## ordered Si<sub>0.25</sub>Ge<sub>0.75</sub>N (space group Pm, monoclinic)
DFT (LDA) results
remark: doubtful: it includes the strain energy of another functional's geometry
energy of mixing from SiN and GeN in the Pnnm structure: 2.447 meV/atom